{"compound": "Ba2Cu3InGe4", "space_group": "P-4m2", "method": "DFT (r2SCAN)", "average Bader volume per Ba atom [Å³]": 24.8, "average Bader volume per Cu atom [Å³]": 16.7, "average Bader volume per In atom [Å³]": 21.6, "average Bader volume per Ge atom [Å³]": 22.8}
{"compound": "TaWB3", "space_group": "Cmcm", "method": "DFT (r2SCAN)", "C11 [GPa]": 532, "C12 [GPa]": 237, "C13 [GPa]": 211, "C22 [GPa]": 598, "C23 [GPa]": 181, "C33 [GPa]": 625}